Formula	Theory	Defect formation energy E_form, taking the atom in crystalline silicon as the reference [eV]
Si migration along the Si⁰–Si²⁺–O path at the Si(001)/SiO₂ interface (model A, entry 20, Si–Si = 2.36 Å, ∠Si–O–Si = 139°)	PET-MAD (a learned potential)	3.75